Calculated properties

When a surface Mg atom (bonded to 5 O, and to F of the adsorbate; level with the adsorbate-free surface's top heavy atom; one of 3 alike) beside intact adsorbed hexafluorobutadiene on bare MgO(100) surface (adsorbed at a surface density of 0.71 × 10¹⁴ per cm²) is calculated with r²SCAN+rVV10 (remark: at best metastable, as a reacted form is lower), the min. Mg-O bond distance is 1.99 Å, the d$_{max}$(Mg–O) is 2.15 Å and the distance from surface Mg to the bonded F atom of the adsorbate is 2.22 Å.